Simulation summary

At the r2SCAN level, a neutral Si vacancy in CaRuFeSi2 in I-4m2, No. 119 (25-atom host supercell) (remark: doubtful: the cells may be in different spin or electronic states, so their differences needn't come from the stated change) shows an average DOS within approximately ±0.4 eV of the Fermi level of 0.571 states/eV per atom.